DFT results

Compound; Symmetry; Case; Functional; Remark; ¹¹⁵In nuclear quadrupole coupling constant [MHz]; Voronoi atomic spin population ρ [electrons]
bixbyite indium(III) oxide; Ia-3; Mg_In, charge +1, spin 1, on the In site with 6 O at a mean 2.19 Å, about C1 symmetry, nucleus: In with 6 O at 2.12 to 2.32 Å, 4.28 Å from the atom with the most spin; DD-PBE0 on HSE06 geometries; a lower, rearranged state exists; -115; 0.000